Task: estimate the HSE06 result for a (001) surface slab of nickel phosphide Ni3P (about 10 Å thick, with Co for the outermost Ni).
Answer: calculated band gap Eg 0.00 eV

Task: estimate the GAM result for the (11-20) facet of Ga5PAs3Sb (R3m) (4.0 Å film).
Answer: calculated band gap Eg 1.61 eV

Q: What does PBEsol+DMFT give for the hafnium zirconium vanadium selenide Hf2Zr2VSe10 (C2/m)?
A: The calculated band gap Eg is 0.00 eV.

Q: What does HISS+SOC give for the Hf-Zr-Pt-Al compound Hf2ZrPt3Al3 (Amm2)?
A: The calculated band gap Eg is 0.00 eV.